Relaxed structures from a DFT study of these cases:
- C on O's site with added H near the interface of amorphous HfO2 on amorphous InGa3Zn2O8
- C on O's site near the interface of amorphous HfO2 on amorphous InGa3Zn2O8

They can include metastable forms and reference structures, such as a clean host or a free molecule. Learned potentials proposed many of the starting structures, and made any amorphous part.

A periodic cell (CGa30HHf40In10O159Zn20, charge +5), relaxed in r2SCAN:
261
Lattice="11 0 0 0 11 0 0 0 25.96" pbc="T T T"
O 6.409 8.364 0.057
Ga 0.933 4.918 0.211
O 0.656 1.353 0.36
Ga 1.947 9.338 0.584
O 4.466 10.888 0.662
O 4.678 5.721 0.754
Zn 4.998 1.78 0.923
In 9.795 2.459 1.022
O 10.399 5.841 0.98
O 0.622 8.098 1.004
O 3.551 8.402 1
O 7.798 9.969 1.371
O 1.994 5.673 1.629
O 7.308 5.819 1.731
Zn 7.434 0.848 1.765
Zn 7.198 7.961 1.808
In 9.892 9.819 1.825
Zn 2.788 3.815 1.903
O 1.156 10.394 1.936
O 3.283 1.931 1.968
Zn 5.902 4.461 1.996
Ga 1.501 1.312 2.057
Ga 4.606 9.75 2.143
O 6.416 2.564 2.188
O 9.126 7.771 2.318
O 0.884 3.147 2.376
Ga 0.75 6.841 2.396
O 9.472 0.889 2.468
Ga 9.067 5.657 2.489
In 3.752 6.666 2.513
O 9.16 3.758 2.571
O 5.4 8.091 2.919
O 5.851 0.079 2.976
O 4.207 4.555 3.09
Zn 4.197 1.136 3.545
O 1.992 7.851 3.461
O 3.425 10.305 3.459
O 10.783 5.854 3.596
Zn 7.782 2.954 3.652
Ga 1.598 9.831 3.728
Ga 0.246 4.065 3.856
O 1.228 0.856 4.016
O 10.436 9.637 3.968
O 8.364 6.046 4.264
In 10.13 0.781 4.486
In 9.194 7.949 4.477
Ga 6.823 10.769 4.461
O 7.365 9.063 4.686
Ga 3.515 4.444 4.809
O 3.802 6.433 4.82
Ga 5.805 8.028 4.753
O 8.065 1.091 4.941
O 3.761 2.373 4.979
O 10.238 2.963 4.98
O 6.789 3.685 5.113
O 1.706 4.355 5.082
Ga 2.706 7.867 5.386
Ga 7.432 5.305 5.605
O 1.729 9.422 5.556
In 2.054 1.422 5.826
O 5.831 0.339 5.933
O 6.365 6.743 5.894
O 4.456 8.754 5.86
Zn 5.316 2.803 6.032
O 10.808 0.221 6.496
O 9.833 7.781 6.472
Zn 0.117 9.202 6.546
Ga 7.467 1.225 6.739
O 4.214 4.433 6.668
Zn 4.739 6.353 6.731
Ga 10.397 3.31 6.761
Zn 1.661 5.158 6.908
Ga 4.638 10.273 6.873
O 2.09 7.093 7.004
O 3.048 0.19 7.219
O 1.058 2.572 7.206
O 8.192 5.24 7.33
O 10.82 4.949 7.451
O 6.29 2.33 7.623
O 9.036 2.31 7.57
Ga 9.668 6.353 7.574
O 8.21 10.781 7.725
Ga 9.901 0.577 8.024
O 4.599 7.074 8.479
O 0.393 9.5 8.548
O 5.488 10.335 8.543
Ga 4.154 4.216 8.585
Ga 2.025 10.434 8.559
In 7.571 3.757 8.697
Ga 2.816 7.218 8.714
O 2.54 5.089 8.807
Zn 1.621 2.381 8.944
Ga 7.183 9.748 8.855
O 7.464 7.925 8.98
O 3.72 2.522 9.092
Zn 5.409 1.391 9.241
O 5.784 4.732 9.24
H 8.411 7.731 9.197
O 3.063 9.1 9.238
O 9.883 7.054 9.393
O 10.084 0.896 9.806
O 1.84 0.639 9.922
In 5.969 6.7 9.936
Ga 0.315 8.204 9.88
O 7.075 2.231 10.1
O 1.687 6.996 10.174
O 8.38 4.678 10.533
Ga 4.183 9.832 10.494
O 7.876 10.371 10.519
Ga 8.434 1.134 10.573
O 1.096 3.248 10.553
Ga 1.757 5.072 10.614
O 4.584 0.562 10.825
Ga 9.474 6.054 10.999
O 5.666 8.755 10.952
Zn 0.42 0.035 11.098
In 3.163 2.14 11.172
O 3.312 4.297 11.419
O 0.423 9.086 11.511
O 0.101 5.378 11.638
Zn 7.376 3.522 11.814
O 5.42 6.328 11.873
Ga 6.942 9.675 11.909
In 10.623 3.119 12.059
O 8.704 2.017 12.164
O 3.386 9.222 12.2
C 8.979 7.426 12.445
Ga 4.577 4.872 12.576
O 8.022 8.269 12.582
Ga 1.74 8.381 12.638
O 0.141 1.079 12.67
Zn 4.91 7.937 12.722
O 2.864 1.332 12.991
O 5.913 3.646 12.954
O 2.135 6.578 13.016
O 6.082 10.76 13.066
Zn 3.893 10.731 13.416
O 9.721 7.203 13.452
Zn 9.474 0.948 13.618
O 1.125 3.525 13.633
O 9.591 4.315 13.56
Hf 0.452 5.375 13.816
Hf 1.43 1.518 14.384
O 4.349 5.255 14.401
O 1.809 8.523 14.495
O 4.958 8.021 14.63
Hf 6.573 0.825 14.692
Hf 3.168 6.935 14.933
O 8.402 10.965 14.866
O 4.976 2.032 15.104
O 7.526 2.649 15.063
Hf 5.842 3.953 15.11
Zn 8.595 6.783 15.095
O 2.889 10.887 15.114
O 10.225 2.091 15.185
O 0.344 10.874 15.198
O 1.732 5.627 15.428
O 7.36 5.308 15.488
Hf 9.17 3.81 15.593
O 10.188 5.696 15.553
O 5.531 10.53 15.756
O 2.335 2.256 16.034
O 7.933 8.205 16.161
Hf 6.013 8.626 16.334
Hf 1.521 9.578 16.284
Hf 9.722 0.433 16.363
Hf 4.035 0.898 16.558
O 2.925 7.932 16.723
O 0.007 7.95 16.736
O 0.055 3.875 17.075
O 5.585 3.971 17.103
Hf 0.601 6.023 17.074
O 5.43 6.964 17.326
O 8.496 4.207 17.531
O 10.902 10.279 17.61
O 5.809 1.123 17.722
O 2.809 10.518 17.679
Hf 1.846 3.105 17.757
Hf 6.91 5.563 17.825
Hf 9.348 8.505 17.815
O 8.443 10.33 17.836
O 9.548 1.717 17.899
O 2.238 5.08 18.05
O 5.516 9.357 18.247
O 3.539 2.084 18.273
O 8.294 6.912 18.588
Hf 3.826 8.05 18.589
O 1.019 1.623 18.792
Hf 5.424 2.866 18.883
Hf 9.956 3.572 18.861
O 10.747 5.773 18.903
O 1.755 7.673 19.124
Hf 10.113 0.314 19.322
Hf 6.498 10.964 19.357
O 6.154 4.825 19.477
Hf 2.767 0.476 19.569
O 10.158 8.502 19.647
O 3.922 6.449 19.738
O 7.072 2.121 19.802
Hf 1.811 5.738 19.987
O 4.78 0.909 20.144
O 0.879 3.859 20.088
O 3.386 9.482 20.133
O 8.829 4.545 20.183
O 0.874 10.736 20.305
O 8.407 10.852 20.33
O 9.897 2.086 20.473
O 4.361 3.429 20.534
Hf 9.489 6.492 20.468
Hf 0.998 8.772 20.695
O 6.233 9.762 21.074
O 2.463 1.685 21.241
Hf 4.828 5.31 21.26
O 0.437 6.763 21.325
O 8.107 7.679 21.338
Hf 7.729 3.239 21.361
Hf 0.629 2.352 21.507
O 2.715 5.574 21.78
Hf 4.481 9.053 21.946
Hf 8.193 9.62 21.929
O 6.723 4.876 22.038
Hf 4.335 2.03 22.1
O 5.383 7.175 22.08
O 10.362 9.425 22.067
O 2.388 8.41 22.2
O 9.203 5.657 22.417
O 6.351 2.135 22.54
O 4.258 10.974 22.58
O 8.821 2.828 23.006
O 4.335 3.997 22.968
Hf 7.327 6.661 22.968
O 0.59 3.539 23.093
O 0.524 0.969 23.242
Hf 1.745 6.744 23.16
O 7.32 8.671 23.587
O 8.777 10.772 23.584
Hf 10.781 10.181 23.839
Hf 9.737 4.442 23.921
O 3.285 1.771 24.121
O 0.494 8.231 24.107
O 4.378 8.928 24.072
Hf 7.254 2.184 24.435
O 0.409 5.816 24.543
O 5.915 5.954 24.504
O 3.216 6.336 24.46
Hf 4.007 10.873 24.604
O 6.173 0.332 24.704
Hf 1.353 2.216 24.654
O 8.664 6.491 24.711
Hf 4.279 4.479 24.849
O 2.016 10.317 25.011
O 8.187 3.89 25.173
Hf 7.584 9.974 25.213
Hf 4.757 7.463 25.395
O 5.584 3.019 25.454
O 10.814 3.528 25.514
Hf 10.296 7.379 25.488
O 9.706 9.408 25.576
O 2.463 3.834 25.676
Zn 7.334 5.489 25.822
O 8.327 1.24 25.908

A periodic cell (CGa30HHf40In10O159Zn20, charge +5), relaxed in r2SCAN:
261
Lattice="11 0 0 0 11 0 0 0 25.96" pbc="T T T"
O 6.383 8.364 0.019
Ga 0.913 4.876 0.219
O 0.632 1.37 0.389
Ga 1.898 9.326 0.538
O 4.441 10.915 0.646
O 4.601 5.697 0.746
O 0.633 8.024 0.837
Zn 4.931 1.814 0.937
O 3.526 8.421 0.911
In 9.712 2.435 0.987
O 10.349 5.817 0.966
O 7.772 9.93 1.364
O 1.919 5.597 1.661
O 7.275 5.828 1.713
Zn 7.371 0.818 1.776
Zn 7.2 7.931 1.776
In 9.866 9.812 1.822
O 1.102 10.36 1.891
O 3.255 1.942 2.01
Zn 5.82 4.526 2.045
Ga 1.468 1.31 2.083
Ga 4.624 9.738 2.087
O 6.309 2.591 2.175
Zn 2.781 3.822 2.192
Ga 0.584 6.817 2.314
O 9.164 7.763 2.306
O 9.426 0.872 2.433
In 3.569 6.779 2.425
O 0.886 3.15 2.459
O 9.012 3.69 2.501
Ga 9.012 5.566 2.503
O 5.386 8.076 2.803
O 5.858 0.043 2.988
O 4.207 4.715 3.246
O 1.785 7.861 3.27
O 3.43 10.17 3.436
Zn 4.157 1.031 3.574
Zn 7.682 2.895 3.617
O 10.687 5.799 3.578
Ga 1.575 9.718 3.663
Ga 0.379 4.128 3.946
O 1.213 0.776 3.975
O 10.378 9.635 3.991
O 8.26 6.034 4.245
In 10.132 0.794 4.441
In 9.148 7.923 4.463
Ga 6.819 10.637 4.471
O 3.784 6.851 4.652
Ga 5.615 7.849 4.651
O 7.226 8.894 4.711
O 8.078 0.982 4.914
O 3.716 2.121 5.044
O 10.326 2.976 4.962
Ga 3.627 4.96 4.994
O 1.807 4.631 5.115
O 6.843 3.548 5.189
O 1.768 9.453 5.536
Ga 7.36 5.238 5.577
Ga 2.867 8.033 5.718
In 2.003 1.287 5.841
O 6.096 6.515 5.789
O 5.894 0.274 5.951
Zn 5.187 2.812 6.004
O 4.635 8.722 6.223
O 10.859 0.238 6.474
O 9.812 7.825 6.455
Zn 0.125 9.216 6.533
O 4.267 4.463 6.649
Ga 7.459 1.214 6.691
Ga 10.424 3.351 6.74
Zn 1.592 5.259 6.981
Ga 4.716 10.391 7.014
O 1.065 2.592 7.17
O 2.108 7.19 7.161
O 3.08 0.185 7.302
O 8.074 5.347 7.334
O 10.718 5.023 7.407
Zn 5.809 7.411 7.404
O 9.042 2.353 7.522
O 6.268 2.304 7.573
Ga 9.559 6.455 7.62
O 8.254 10.822 7.757
Ga 9.94 0.644 7.981
Ga 4.224 4.451 8.525
O 0.501 9.495 8.542
In 7.544 3.743 8.555
O 7.246 7.864 8.693
Ga 2.115 10.402 8.653
O 5.592 10.39 8.671
O 2.481 5.101 8.809
O 4.658 6.689 8.755
Ga 2.928 7.19 8.822
Zn 1.794 2.442 8.853
Ga 7.31 9.676 8.879
O 3.783 2.674 9.085
Zn 5.419 1.491 9.232
O 3.25 9.076 9.229
O 5.829 4.539 9.432
O 9.995 7.079 9.378
O 10.173 0.945 9.765
O 1.915 0.677 9.939
Ga 0.387 8.211 9.863
O 7.186 2.226 10.012
In 6.295 6.501 10.113
O 1.779 7.036 10.295
Ga 4.404 9.863 10.445
Ga 8.525 1.121 10.527
O 1.155 3.266 10.484
O 8.127 5.047 10.549
O 8.014 10.344 10.541
Ga 1.775 5.091 10.616
O 4.645 0.624 10.85
Ga 9.496 6.198 10.941
O 5.822 8.759 11.033
Zn 0.482 0.055 11.086
In 3.206 2.195 11.131
O 3.292 4.338 11.493
O 0.486 9.111 11.497
Zn 7.192 3.483 11.57
O 0.036 5.336 11.616
In 10.697 3.101 11.939
O 5.487 6.345 11.987
Ga 7.072 9.715 11.966
O 8.75 2.149 12.058
O 3.469 9.248 12.169
C 9.079 7.496 12.486
Ga 4.587 4.897 12.613
Ga 1.828 8.387 12.58
O 0.112 1.089 12.656
Zn 4.971 8 12.731
O 8.179 8.369 12.725
O 2.837 1.405 12.956
O 5.958 3.678 12.95
O 2.119 6.561 13.026
O 6.167 10.827 13.068
H 8.674 4.727 13.261
Zn 3.893 10.814 13.326
O 9.784 7.124 13.488
Zn 9.406 1.115 13.594
O 0.994 3.56 13.616
O 9.478 4.284 13.559
Hf 0.478 5.437 13.811
Hf 1.407 1.508 14.355
O 4.357 5.229 14.447
O 1.864 8.527 14.457
O 4.978 7.992 14.652
Hf 6.595 0.796 14.755
O 8.447 10.975 14.816
Hf 3.192 6.931 14.934
O 4.992 2.025 15.077
O 7.558 2.618 15.124
Hf 5.867 3.926 15.109
Zn 8.629 6.788 15.149
O 2.89 10.911 15.055
O 10.247 2.109 15.179
O 0.361 10.869 15.169
O 1.73 5.626 15.424
O 7.427 5.263 15.488
O 10.196 5.637 15.554
Hf 9.177 3.782 15.775
O 5.507 10.496 15.758
O 2.333 2.278 15.981
O 7.92 8.207 16.153
Hf 1.535 9.572 16.24
Hf 9.746 0.42 16.33
Hf 5.998 8.607 16.352
Hf 4.019 0.897 16.526
O 2.915 7.912 16.717
O 10.995 7.928 16.688
O 0.029 3.866 17.094
O 5.593 3.964 17.099
Hf 0.612 6.024 17.091
O 5.413 6.939 17.338
O 8.466 4.174 17.611
O 10.914 10.255 17.577
O 2.803 10.521 17.63
O 5.793 1.11 17.694
Hf 1.841 3.091 17.711
Hf 9.353 8.496 17.792
O 8.466 10.325 17.782
O 9.544 1.717 17.865
Hf 6.884 5.553 17.859
O 2.228 5.058 18.05
O 3.525 2.078 18.239
O 5.494 9.335 18.258
O 8.286 6.899 18.563
Hf 3.8 8.017 18.595
O 1.008 1.617 18.736
Hf 5.402 2.849 18.876
Hf 9.986 3.542 18.926
O 10.726 5.747 18.896
O 1.726 7.632 19.091
Hf 10.084 0.287 19.288
Hf 6.451 10.951 19.36
Hf 2.732 0.47 19.537
O 6.145 4.802 19.498
O 10.148 8.489 19.619
O 3.895 6.426 19.748
O 7.042 2.096 19.791
Hf 1.784 5.705 19.994
O 4.742 0.893 20.116
O 0.842 3.836 20.109
O 3.333 9.462 20.104
O 8.829 4.517 20.211
O 0.854 10.72 20.257
O 8.371 10.815 20.279
O 9.893 2.033 20.461
O 4.335 3.415 20.523
Hf 9.47 6.481 20.47
Hf 0.988 8.759 20.672
O 6.198 9.757 21.076
O 2.427 1.672 21.21
Hf 4.789 5.292 21.29
O 0.416 6.752 21.3
O 8.074 7.663 21.31
Hf 7.669 3.234 21.355
Hf 0.594 2.309 21.543
O 2.677 5.546 21.782
Hf 4.44 9.035 21.941
Hf 8.166 9.606 21.908
O 6.691 4.862 22.05
O 10.334 9.44 22.012
Hf 4.286 2.018 22.099
O 5.355 7.162 22.08
O 2.365 8.383 22.178
O 9.19 5.666 22.412
O 6.303 2.112 22.515
O 4.203 10.958 22.554
O 8.774 2.823 22.98
O 4.298 3.982 22.963
Hf 7.313 6.645 22.97
O 0.549 3.522 23.096
O 0.491 0.958 23.232
Hf 1.705 6.721 23.158
O 7.342 8.642 23.577
O 8.748 10.768 23.55
Hf 10.744 10.163 23.809
Hf 9.698 4.421 23.925
O 0.413 8.199 24.016
O 4.355 8.915 24.048
O 3.251 1.748 24.093
Hf 7.195 2.144 24.416
O 3.19 6.331 24.435
O 0.38 5.789 24.537
O 5.894 5.925 24.502
O 6.131 0.29 24.646
Hf 3.976 10.858 24.587
Hf 1.328 2.203 24.673
O 8.62 6.399 24.704
Hf 4.224 4.456 24.861
O 1.966 10.313 24.965
O 8.168 3.813 25.192
Hf 7.561 9.967 25.208
O 5.539 2.985 25.411
Hf 4.745 7.44 25.365
Hf 10.251 7.358 25.436
O 10.77 3.506 25.511
O 9.675 9.394 25.544
O 2.411 3.815 25.605
Zn 7.293 5.404 25.825
O 8.246 1.173 25.895

A periodic cell (CGa30HHf40In10O159Zn20, charge +5), relaxed in r2SCAN:
261
Lattice="11 0 0 0 11 0 0 0 25.96" pbc="T T T"
Ga 0.922 4.899 0.2
O 0.646 1.388 0.422
Ga 1.886 9.364 0.538
O 4.431 10.927 0.639
O 4.601 5.72 0.748
O 0.638 8.039 0.81
Zn 4.9 1.827 0.936
O 3.515 8.442 0.904
In 9.725 2.437 1.007
O 10.333 5.846 0.961
O 7.769 9.937 1.345
O 1.897 5.597 1.665
O 7.275 5.849 1.719
Zn 7.356 0.82 1.761
Zn 7.197 7.947 1.766
In 9.851 9.829 1.845
O 1.072 10.366 1.918
O 3.242 1.945 2.046
Zn 5.799 4.542 2.026
Ga 1.454 1.312 2.13
Ga 4.598 9.748 2.085
O 6.284 2.596 2.172
Zn 2.754 3.827 2.22
Ga 0.544 6.824 2.298
O 9.172 7.794 2.338
In 3.536 6.791 2.412
O 9.416 0.877 2.464
O 0.868 3.137 2.514
O 8.988 3.679 2.518
Ga 9.003 5.553 2.505
O 5.364 8.077 2.799
O 5.849 0.034 2.992
O 4.194 4.725 3.257
O 1.74 7.871 3.255
O 3.41 10.173 3.444
Zn 4.152 1.031 3.601
Zn 7.641 2.869 3.612
O 10.669 5.79 3.577
Ga 1.56 9.715 3.689
O 1.195 0.762 4.033
Ga 0.354 4.126 3.991
O 10.343 9.649 4.065
O 8.254 6.014 4.256
In 10.11 0.798 4.492
In 9.136 7.905 4.49
Ga 6.785 10.584 4.476
Ga 5.579 7.806 4.643
O 3.717 6.867 4.652
O 7.187 8.842 4.746
O 8.039 0.943 4.923
O 10.294 2.969 5.016
Ga 3.613 4.976 5.004
O 3.713 2.091 5.093
O 1.793 4.644 5.126
O 6.83 3.475 5.224
Ga 7.364 5.174 5.566
O 1.733 9.442 5.569
O 5.999 6.369 5.692
Ga 2.824 8.02 5.767
In 2.006 1.258 5.902
O 5.849 0.184 5.974
Zn 5.15 2.829 6.064
O 4.605 8.655 6.264
O 9.76 7.824 6.505
Zn 0.064 9.247 6.545
O 10.844 0.278 6.602
Ga 7.38 1.15 6.673
O 4.179 4.46 6.702
Ga 10.428 3.322 6.799
Zn 1.593 5.219 7.013
Ga 4.703 10.313 7.09
O 1.122 2.651 7.188
O 2.098 7.161 7.22
O 8.088 5.239 7.305
Zn 5.625 7.164 7.339
O 3.083 0.145 7.367
O 10.715 5.012 7.419
O 6.247 2.235 7.615
Ga 9.518 6.412 7.635
O 8.23 10.742 7.642
O 9.078 2.332 7.661
Ga 9.834 0.617 8.094
O 7.173 7.639 8.479
In 7.54 3.678 8.588
Ga 4.162 4.41 8.589
Ga 7.338 9.435 8.588
O 0.481 9.459 8.556
O 5.661 10.266 8.722
Ga 2.093 10.371 8.71
O 4.59 6.672 8.848
Zn 1.757 2.441 8.905
O 2.43 5.098 8.897
Ga 2.879 7.202 8.898
O 3.744 2.637 9.164
Zn 5.408 1.506 9.324
O 3.273 9.08 9.272
O 5.822 4.537 9.356
O 10.004 6.978 9.406
O 1.772 0.663 9.949
Ga 0.313 8.189 9.867
O 9.782 0.573 9.981
O 7.098 2.286 10.123
In 6.309 6.459 10.08
O 8.462 9.458 10.141
H 9.148 10.194 10.062
O 1.77 7.077 10.415
Ga 4.507 9.799 10.484
O 1.117 3.19 10.568
O 8.114 5.119 10.554
Ga 1.77 5.02 10.685
O 4.644 0.572 10.901
Ga 8.297 1.237 10.918
Ga 9.556 6.145 11.021
O 5.964 8.741 11.136
Zn 0.458 0.042 11.214
In 3.139 2.083 11.221
O 3.284 4.238 11.53
O 0.463 9.084 11.501
O 0.116 5.323 11.664
Ga 7.504 9.478 11.728
Zn 7.32 3.779 11.759
O 5.539 6.258 11.976
In 10.722 3.18 12.126
O 3.543 9.062 12.102
O 8.781 2.468 12.176
O 7.403 0.205 12.268
Ga 1.865 8.169 12.373
Ga 4.59 4.828 12.606
C 9.302 7.443 12.572
O 10.997 1.08 12.725
Zn 5.181 7.929 12.818
O 8.335 8.264 12.838
O 2.637 1.133 12.953
O 5.892 3.503 12.951
O 2.184 6.478 13.065
O 10.083 7.207 13.532
Zn 3.308 10.362 13.477
Zn 9.328 1.085 13.611
O 1.133 3.492 13.714
O 9.645 4.452 13.707
Hf 0.514 5.39 13.937
Hf 6.526 1.068 14.263
O 1.973 8.623 14.329
O 4.409 5.294 14.408
Hf 1.306 1.503 14.457
O 5.026 8.095 14.703
O 8.201 0.088 14.814
Hf 3.245 6.992 14.901
O 4.938 2.118 15.039
O 7.5 2.658 15.047
Zn 8.702 6.713 15.076
O 10.147 2.086 15.222
Hf 5.849 4.011 15.153
O 2.773 10.923 15.188
O 5.565 10.666 15.327
O 0.198 10.879 15.324
O 7.396 5.301 15.489
O 1.805 5.667 15.487
Hf 9.208 3.869 15.658
O 10.284 5.743 15.703
O 2.354 2.294 15.991
O 8.03 8.106 16.086
Hf 1.458 9.566 16.237
Hf 9.463 0.468 16.38
Hf 6.215 8.924 16.373
Hf 4.072 0.947 16.466
O 2.783 7.856 16.703
O 10.987 8.063 16.737
O 0.04 3.818 17.064
O 5.529 4.04 17.1
Hf 0.745 6.209 17.154
O 5.514 7.167 17.32
O 7.834 10.114 17.528
O 5.794 1.183 17.637
O 8.463 4.25 17.557
Hf 1.826 3.12 17.718
O 10.49 10.298 17.697
O 2.637 10.51 17.651
Hf 6.879 5.642 17.817
Hf 9.24 8.533 17.808
O 9.397 1.699 17.946
O 2.292 5.053 18.076
O 5.29 9.561 18.099
O 3.521 2.064 18.213
Hf 3.822 8.056 18.507
O 8.248 6.931 18.619
O 0.963 1.64 18.761
Hf 5.398 2.884 18.868
Hf 9.941 3.602 18.851
O 10.735 5.727 18.851
O 1.72 7.592 19.036
Hf 6.506 10.991 19.236
Hf 10.242 0.426 19.398
Hf 2.791 0.465 19.522
O 6.13 4.848 19.453
O 10.186 8.378 19.603
O 3.943 6.501 19.73
O 7.049 2.111 19.782
Hf 1.843 5.698 19.999
O 4.763 0.926 20.091
O 0.879 3.866 20.093
O 3.378 9.447 20.07
O 8.455 10.738 20.086
O 8.81 4.55 20.175
O 0.946 10.691 20.254
Hf 9.499 6.482 20.449
O 9.887 2.14 20.538
O 4.324 3.447 20.499
Hf 0.994 8.725 20.633
O 6.234 9.77 20.963
O 2.439 1.685 21.202
Hf 4.843 5.32 21.245
O 0.457 6.726 21.3
O 8.114 7.673 21.313
Hf 7.731 3.228 21.355
Hf 0.644 2.424 21.56
O 2.739 5.57 21.778
Hf 8.168 9.621 21.833
Hf 4.47 9.044 21.89
O 10.345 9.493 21.942
O 6.729 4.872 22.02
Hf 4.313 2.03 22.069
O 5.396 7.181 22.061
O 2.391 8.386 22.144
O 9.216 5.66 22.41
O 6.336 2.129 22.507
O 4.249 10.961 22.528
O 4.338 3.986 22.944
O 8.791 2.842 23.021
Hf 7.332 6.659 22.954
O 0.598 3.58 23.134
Hf 1.724 6.738 23.138
O 0.485 1.004 23.232
O 7.342 8.677 23.525
O 8.744 10.784 23.492
Hf 10.733 10.198 23.756
Hf 9.7 4.449 23.95
O 0.406 8.228 23.962
O 4.357 8.92 24.023
O 3.262 1.751 24.073
Hf 7.197 2.176 24.426
O 3.196 6.34 24.433
O 0.394 5.823 24.541
O 5.896 5.941 24.49
O 6.138 0.309 24.647
Hf 3.992 10.863 24.564
Hf 1.347 2.198 24.695
O 8.626 6.43 24.694
Hf 4.231 4.469 24.833
O 1.97 10.351 24.965
O 8.16 3.849 25.208
Hf 7.57 9.976 25.171
O 5.533 3 25.42
Hf 10.265 7.399 25.406
Hf 4.743 7.457 25.354
O 10.778 3.518 25.527
O 9.68 9.428 25.512
O 2.422 3.824 25.602
Zn 7.29 5.447 25.823
O 8.258 1.192 25.891
O 6.401 8.367 25.95
